Computed values

We ran hybrid DFT (HSE06) on a nearest-neighbor Mg_{Si}–Al_{Si} pair in α-quartz SiO2 (in its lowest form at each charge) (remark: depends on the cell's size; not checked against measurements) and found that its minimum principal component of the elastic dipole tensor, charge state -1, Fermi level at the valence band maximum (positive for expansion) is -7.8 eV, its middle principal elastic dipole moment at charge -1, Fermi level at VBM (sign convention: positive expands the crystal) is 10.8 eV and its largest eigenvalue of the defect force-dipole tensor at charge -1, with the Fermi level at the valence band edge (positive when the defect expands the lattice) is 17.3 eV.
When Ba on Hf's site next to interstitial H in monoclinic HfO2 [P21/c] (in its lowest form at each charge) is calculated with DD-r2SCAN (remark: not checked against measurements), the minimum principal component of the elastic dipole tensor, charge state -1, Fermi level at the valence band maximum (positive for expansion) is 17.4 eV, the middle principal elastic dipole moment at charge -1, Fermi level at VBM (sign convention: positive expands the crystal) is 31.4 eV and the largest eigenvalue of the defect force-dipole tensor at charge -1, with the Fermi level at the valence band edge (positive when the defect expands the lattice) is 35.9 eV.
When the point defect Au_{i} in CuAu-I ordered In0.5Ga0.5As (an ordered alloy, in the lowest form on its migration path) is calculated with hybrid DFT (HSE06) (remark: a rival form or path lies close; not checked against measurements), the minimum principal component of the elastic dipole tensor, charge state +1, Fermi level at the valence band maximum (positive for expansion) is 7.5 eV, the middle principal elastic dipole moment at charge +1, Fermi level at VBM (sign convention: positive expands the crystal) is 13.8 eV and the largest eigenvalue of the defect force-dipole tensor at charge +1, with the Fermi level at the valence band edge (positive when the defect expands the lattice) is 16.8 eV.
When a nearest-neighbor N_{i}–Fe_{Ga} pair in wurtzite GaN (in its lowest form at each charge) is calculated with DD-r2SCAN (remark: not checked against measurements), the minimum principal component of the elastic dipole tensor, charge state +1, Fermi level at the valence band maximum (positive for expansion) is 10.3 eV, the middle principal elastic dipole moment at charge +1, Fermi level at VBM (sign convention: positive expands the crystal) is 14.5 eV and the largest eigenvalue of the defect force-dipole tensor at charge +1, with the Fermi level at the valence band edge (positive when the defect expands the lattice) is 23.2 eV.
When Be on Ga's site next to interstitial H in zinc-blende GaAs [F-43m] (in its lowest form at each charge) is calculated with DD-r2SCAN, the algebraically smallest eigenvalue of P_ij, the elastic dipole tensor, in the 0 charge state (positive if the crystal expands) is -1.7 eV, the intermediate eigenvalue of the elastic dipole tensor in charge state 0 (positive for lattice expansion) is -1.7 eV and the elastic dipole tensor, max. principal value (q = 0, > 0 for expansion) is 2.2 eV.
We ran hybrid DFT (HSE06) on the point defect Nb_{Zn} in wurtzite ZnO [No. 186] (in its lowest form at each charge) (remark: not checked against measurements) and found that its minimum principal component of the elastic dipole tensor, charge state +3, Fermi level at the valence band maximum (positive for expansion) is 12.9 eV, its middle principal elastic dipole moment at charge +3, Fermi level at VBM (sign convention: positive expands the crystal) is 19.7 eV and its largest eigenvalue of the defect force-dipole tensor at charge +3, with the Fermi level at the valence band edge (positive when the defect expands the lattice) is 19.7 eV.
When N on O's site next to Sn on Ga's site in beta-Ga2O3 [C2/m] (in its lowest form at each charge) is calculated with DD-r2SCAN (remark: not checked against measurements), the algebraically smallest eigenvalue of P_ij, the elastic dipole tensor, in the 0 charge state (positive if the crystal expands) is 9.6 eV, the intermediate eigenvalue of the elastic dipole tensor in charge state 0 (positive for lattice expansion) is 11.0 eV and the elastic dipole tensor, max. principal value (q = 0, > 0 for expansion) is 12.1 eV.
We ran DD-r2SCAN on a nearest-neighbor Cl_{C}–Be_{Si} pair in 4H-SiC [No. 186] (in its lowest form at each charge) (remark: not checked against measurements) and found that its minimum principal component of the elastic dipole tensor, charge state -1, Fermi level at the valence band maximum (positive for expansion) is 10.6 eV, its middle principal elastic dipole moment at charge -1, Fermi level at VBM (sign convention: positive expands the crystal) is 14.1 eV and its largest eigenvalue of the defect force-dipole tensor at charge -1, with the Fermi level at the valence band edge (positive when the defect expands the lattice) is 16.6 eV.
When a nearest-neighbor F_{i}–Pt_{Si} pair in c-Si (in its lowest form at each charge) is calculated with DD-r2SCAN, the algebraically smallest eigenvalue of P_ij, the elastic dipole tensor, in the 0 charge state (positive if the crystal expands) is -1.5 eV, the intermediate eigenvalue of the elastic dipole tensor in charge state 0 (positive for lattice expansion) is 3.5 eV and the elastic dipole tensor, max. principal value (q = 0, > 0 for expansion) is 18.6 eV.
When a nearest-neighbor P_{In}–N_{P} pair in zincblende InP [No. 216] (in its lowest form at each charge) is calculated with DD-r2SCAN, the algebraically smallest eigenvalue of P_ij, the elastic dipole tensor, in the 0 charge state (positive if the crystal expands) is -18.5 eV, the intermediate eigenvalue of the elastic dipole tensor in charge state 0 (positive for lattice expansion) is -18.5 eV and the elastic dipole tensor, max. principal value (q = 0, > 0 for expansion) is 0.7 eV.
When the point defect Ga_{i} in rhombohedral perovskite LaAlO3 (in the lowest form on its migration path) is calculated with DFT (PBEsol) (remark: rough, as the host's stress is far from linear; a rival form or path lies close; not checked against measurements), the minimum principal component of the elastic dipole tensor, charge state +1, Fermi level at the valence band maximum (positive for expansion) is 20.7 eV, the middle principal elastic dipole moment at charge +1, Fermi level at VBM (sign convention: positive expands the crystal) is 23.8 eV and the largest eigenvalue of the defect force-dipole tensor at charge +1, with the Fermi level at the valence band edge (positive when the defect expands the lattice) is 38.5 eV.
We ran DD-r2SCAN on a nearest-neighbor O_{i}–Mo_{In} pair in bixbyite In2O3 [No. 206] (in its lowest form at each charge) (remark: the supercell may bias an open shell's anisotropy; not checked against measurements) and found that its algebraically smallest eigenvalue of P_ij, the elastic dipole tensor, in the 0 charge state (positive if the crystal expands) is -2.0 eV, its intermediate eigenvalue of the elastic dipole tensor in charge state 0 (positive for lattice expansion) is 2.7 eV and its elastic dipole tensor, max. principal value (q = 0, > 0 for expansion) is 5.2 eV.